Calculated properties

PBE+D3(BJ) run on SnSSe [P21/m], +1.6% biaxial strain in the (100) plane finished: energy difference ΔE with respect to the unstrained lattice = 4.536 meV per atom, mean biaxial stress (tension positive) = 1.866 GPa